cubic Y2O3, Al_Y-Al_Y complex, charge 0, on the Y site with 6 O at 2.25 to 2.33 Å and the Y site with 6 O at 2.28 Å
functional: r²SCAN
Bader charge of O (one atom 2.8 Å from the defect's centre, the higher in value of 2 sorts there): -1.52 e
Bader charge of O (one atom 3.4 Å from the defect's centre): -1.43 e
Bader charge of O (one atom 3.6 Å from the defect's centre): -1.53 e
Bader charge of O (one atom 3.7 Å from the defect's centre): -1.54 e
Bader charge of O (one atom 3.8 Å from the defect's centre): -1.56 e
Bader charge of Y (mean over 2 atoms 4.3 Å from the defect's centre): 2.21 e

amorphous InZnO_x (In/Zn = 5/1), In atom (bonded to 6 O at 2.17 to 2.28 Å), defect-free, quenched sample 6
functional: r²SCAN
remark: such values missed their lab check, which had only other elements; a learned potential made the glass
quadrupole coupling C_Q of ¹¹⁵In: 132 MHz
field-gradient asymmetry η: 0.77